Simulation summary

According to r2SCAN, InNiTh (No. 189) has an a-axis plasma energy of 2.5 eV and a ħω_p,c of 3.7 eV.
According to r2SCAN, CaAl2O4 (P21/c) has a total (electronic + ionic) dielectric constant of 9.